Computed values

Task: estimate the r²SCAN+rVV10 result for LaMnSbO<sub>6</sub> (P312) (remark: doubtful: it includes the strain energy of another functional's geometry).
Answer: heat of formation -2.54 eV per atom

Q: What does DFT (r2SCAN) give for ordered In<sub>0.25</sub>Al<sub>0.5</sub>Ga<sub>0.25</sub>As<sub>0.5</sub>Sb<sub>0.5</sub> (Cm)?
A: The heat of formation is -0.34 eV per atom.